First-principles data

WC predicts that Ba2NiSi3 in Pmm2 has a formation energy of -0.5 eV per atom.
PET-MAD-S 1.6 (machine-learned potential) predicts that NaSrGaF6 in P312 has an elastic constant C44 of 37.35 GPa, a Poisson's ratio (Hill average) of 0.325, a longitudinal speed of sound in a polycrystal of 4.959 km/s, a transverse speed of sound in a polycrystal of 2.526 km/s and an elastic Debye temperature of 345.2 K.
LAK gives Nb2VAu2 in I4/mmm, no. 139 a density of states within about 0.2 eV of the Fermi level of 0.765 states/eV per atom.
DFT (r2SCAN) predicts that ordered Sr2OI0.5Br1.5 in Cm, no. 8 has a formation energy of -2.7 eV per atom.
AM05 gives MgLa2 in Cmcm, no. 63 a density of states within about 0.2 eV of the Fermi level of 1.173 states/eV per atom.
hybrid DFT (HSE06) predicts that MgCd2S3 in I-4m2, no. 119 (uniaxial [001] strain of +0.5%) has a calculated band gap of 2.8 eV.
hybrid DFT (HSE06) predicts that Si4C3Ge in Pmm2, no. 25 (at p = 12 GPa) has a lowest optical phonon at the zone centre (negative if imaginary) of 146.0 cm⁻¹.
DFT-LDA predicts that ScInSb2Se2Te4 in Pm, no. 6 has a volume of 28 Å³ per atom.